Calculated properties

DyAu2Al2 (P4/nmm, no. 129) by r²SCAN => ⟨q_Bader⟩(Dy) 1.68 e, ⟨q_Bader⟩(Au) -2.55 e, ⟨q_Bader⟩(Al) 1.71 e
PrRu2Si2 (I4/mmm) by r²SCAN => ⟨q_Bader⟩(Pr) 1.64 e, ⟨q_Bader⟩(Ru) -1.04 e, ⟨q_Bader⟩(Si) 0.22 e
Sc6Rh5Au (Cmmm, no. 65) by r²SCAN => ⟨q_Bader⟩(Sc) 1.59 e, ⟨q_Bader⟩(Rh) -1.58 e, ⟨q_Bader⟩(Au) -1.60 e
Ba3SrN2F2 (Cm, no. 8) by r²SCAN => ⟨q_Bader⟩(Ba) 1.35 e, ⟨q_Bader⟩(Sr) 1.51 e, ⟨q_Bader⟩(N) -1.88 e, ⟨q_Bader⟩(F) -0.90 e
MnCrSnCl6 (Cc, no. 9) by r2SCAN+U+rVV10 => ⟨q_Bader⟩(Mn) 1.46 e, ⟨q_Bader⟩(Cr) 1.40 e, ⟨q_Bader⟩(Sn) 1.38 e, ⟨q_Bader⟩(Cl) -0.71 e
Ca3Cu2Ge2 (Pbcm) by r²SCAN => ⟨q_Bader⟩(Ca) 1.33 e, ⟨q_Bader⟩(Cu) -0.51 e, ⟨q_Bader⟩(Ge) -1.49 e
Ca4N2Te (Cmcm, no. 63) by r²SCAN => ⟨q_Bader⟩(Ca) 1.40 e, ⟨q_Bader⟩(N) -2.04 e, ⟨q_Bader⟩(Te) -1.52 e
LaFeZr2N4 (Cmcm, no. 63) by r²SCAN => ⟨q_Bader⟩(La) 1.79 e, ⟨q_Bader⟩(Fe) 0.88 e, ⟨q_Bader⟩(Zr) 2.18 e, ⟨q_Bader⟩(N) -1.76 e
CeNiV2O8 (P-3m1, no. 164) by r2SCAN+U => ⟨q_Bader⟩(Ce) 2.49 e, ⟨q_Bader⟩(Ni) 1.37 e, ⟨q_Bader⟩(V) 2.27 e, ⟨q_Bader⟩(O) -1.05 e
KPrCr2O8 (P-3m1, no. 164) by r²SCAN => ⟨q_Bader⟩(K) 0.90 e, ⟨q_Bader⟩(Pr) 2.35 e, ⟨q_Bader⟩(Cr) 2.21 e, ⟨q_Bader⟩(O) -0.96 e
Fe6Ge2B (P-62m, no. 189) by r²SCAN => ⟨q_Bader⟩(Fe) 0.28 e, ⟨q_Bader⟩(Ge) -0.46 e, ⟨q_Bader⟩(B) -0.76 e
ScZr2Rh9 (P4/mmm, no. 123) by r²SCAN => ⟨q_Bader⟩(Sc) 1.61 e, ⟨q_Bader⟩(Zr) 1.76 e, ⟨q_Bader⟩(Rh) -0.57 e
La2Cu3Si (Fmmm, no. 69) by r²SCAN => ⟨q_Bader⟩(La) 1.49 e, ⟨q_Bader⟩(Cu) -0.66 e, ⟨q_Bader⟩(Si) -1.00 e
MnTaTe4 (P-3m1) by r2SCAN+rVV10 => ⟨q_Bader⟩(Mn) 0.85 e, ⟨q_Bader⟩(Ta) 1.33 e, ⟨q_Bader⟩(Te) -0.55 e
Pd8AuGa2 (C2/m, no. 12) by r²SCAN => ⟨q_Bader⟩(Pd) -0.16 e, ⟨q_Bader⟩(Au) -0.20 e, ⟨q_Bader⟩(Ga) 0.73 e
Cs5I4F (I4, no. 79) by r2SCAN+rVV10 => ⟨q_Bader⟩(Cs) 0.82 e, ⟨q_Bader⟩(I) -0.81 e, ⟨q_Bader⟩(F) -0.89 e
Bi2In2Te5 (P-3m1, no. 164) by r2SCAN+rVV10 => ⟨q_Bader⟩(Bi) 0.64 e, ⟨q_Bader⟩(In) 0.69 e, ⟨q_Bader⟩(Te) -0.53 e
NbAuZnGa (Pmmm, no. 47) by r²SCAN => ⟨q_Bader⟩(Nb) 1.02 e, ⟨q_Bader⟩(Au) -1.06 e, ⟨q_Bader⟩(Zn) 0.13 e, ⟨q_Bader⟩(Ga) -0.09 e
Sr3In4Ge2 (C2/m, no. 12) by r²SCAN => ⟨q_Bader⟩(Sr) 1.35 e, ⟨q_Bader⟩(In) -0.38 e, ⟨q_Bader⟩(Ge) -1.26 e
Ni2Cu2AuZn2 (C2/m, no. 12) by r²SCAN => ⟨q_Bader⟩(Ni) 0.00 e, ⟨q_Bader⟩(Cu) -0.01 e, ⟨q_Bader⟩(Au) -0.65 e, ⟨q_Bader⟩(Zn) 0.34 e
La2Pt3ZnP4 (P-4m2, no. 115) by r²SCAN => ⟨q_Bader⟩(La) 1.65 e, ⟨q_Bader⟩(Pt) -0.69 e, ⟨q_Bader⟩(Zn) 0.41 e, ⟨q_Bader⟩(P) -0.41 e
Fr2LiTaTe4 (Fddd, no. 70) by r2SCAN+rVV10 => ⟨q_Bader⟩(Fr) 0.80 e, ⟨q_Bader⟩(Li) 0.87 e, ⟨q_Bader⟩(Ta) 1.43 e, ⟨q_Bader⟩(Te) -0.97 e
CsRbMnBr4 (P21/m, no. 11) by r2SCAN+U+rVV10 => ⟨q_Bader⟩(Cs) 0.86 e, ⟨q_Bader⟩(Rb) 0.85 e, ⟨q_Bader⟩(Mn) 1.27 e, ⟨q_Bader⟩(Br) -0.74 e
C4H8Br2N4 (P21/c) by r2SCAN+rVV10 => ⟨q_Bader⟩(C) 0.61 e, ⟨q_Bader⟩(H) 0.22 e, ⟨q_Bader⟩(N) -0.83 e, ⟨q_Bader⟩(Br) -0.46 e